Computed values

crystal	space group	lab value	functional	remark	result
pyrite-type zinc diselenide	-	-	hybrid DFT (HSE06)	-	calculated least direct gap 1.93 eV
Ti(SeO3)2	#205	-	hybrid DFT (HSE06)	-	calculated least direct gap 4.34 eV
copper indium sulfide (CuInS2)	#156	CuInS2 (chalcopyrite, I-42d): band gap 1.5 eV	hybrid DFT (HSE06)	-	calculated least direct gap 1.61 eV
RbGaS2	#15	-	hybrid DFT (HSE06)	-	calculated least direct gap 3.75 eV
Ca2OBr2	P21/c	-	hybrid DFT (HSE06)	-	calculated least direct gap 5.44 eV
Mg49Ge17Bi6Sb4	F-43m	-	hybrid DFT (HSE06)	-	calculated least direct gap 0.86 eV; calculated band gap with spin-orbit coupling 0.39 eV; density 3.74 g/cm³; energy above competing phases 41 meV/atom
Ba3Nb5O14N	#7	-	r2SCANh	-	calculated least direct gap 3.81 eV; calculated band gap with spin-orbit coupling 3.31 eV; density 5.75 g/cm³; energy above competing phases 14 meV/atom
ErTaO4	P2/c	-	hybrid DFT (HSE06)	4f levels left out	calculated least direct gap 6.14 eV
KIn3S5	#155	-	hybrid DFT (HSE06)	-	calculated least direct gap 2.83 eV
Li2HfTiRh2GeSi	#160	-	r2SCANh	-	calculated least direct gap 2.09 eV; density 8.18 g/cm³; energy above competing phases -9 meV/atom
CaDyTiNbO4N2	#6	-	hybrid DFT (HSE06)	4f levels left out	calculated least direct gap 3.01 eV
Ra2LuPaO6	#225	-	PBE0	-	calculated least direct gap 6.30 eV; calculated band gap with spin-orbit coupling 5.94 eV; density 9.36 g/cm³; energy above competing phases -83 meV/atom
OsW2Te4	#2	-	hybrid DFT (HSE06)	-	calculated least direct gap 1.08 eV
Hg2W3MoSe8	#164	-	hybrid DFT (HSE06)	-	calculated least direct gap 0.85 eV
Cs2BiSb	#19	-	hybrid DFT (HSE06)	-	calculated least direct gap 0.86 eV; calculated band gap with spin-orbit coupling 0.71 eV
LiBe2InTe4	#121	-	hybrid DFT (HSE06)	-	calculated least direct gap 2.68 eV; density 4.99 g/cm³; energy above competing phases 50 meV/atom
Bi2AsS2	C2/m	-	hybrid DFT (HSE06)	-	calculated least direct gap 0.68 eV
strontium peroxide (SrO2)	#139	-	hybrid DFT (HSE06)	-	calculated least direct gap 4.76 eV
Tl2HgS2	#12	-	DFT (r2SCAN)	-	calculated least direct gap 1.15 eV
La3WO7	#11	-	r2SCAN+U	-	calculated least direct gap 1.61 eV
ordered Ga0.25Al0.75As	#156	Ga0.25Al0.75As (alloy, F-43m): smallest direct gap 2.42 eV (300 K, Schottky barrier photoresponse), band gap 2.0 eV (300 K, indirect, Schottky barrier photoresponse)	hybrid DFT (HSE06)	-	calculated least direct gap 2.08 eV; calculated band gap with spin-orbit coupling 1.81 eV
NaBaMgGeN3	#12	-	hybrid DFT (HSE06)	-	calculated least direct gap 2.87 eV
Ag2CuF8	#14	-	hybrid DFT (HSE06)	-	calculated least direct gap 1.30 eV
sodium hydride (NaH)	#225	-	hybrid DFT (HSE06)	-	calculated least direct gap 5.84 eV